Computed values

MnTlLi2Br6 in No. 2 by DFT-r2SCAN -> highest spin magnetic moment among all atomic sites 3.939 μ_B
NiRbBr3 in No. 194 by DFT-PBEsol (remark: not the ground state) -> highest spin magnetic moment among all atomic sites 1.366 μ_B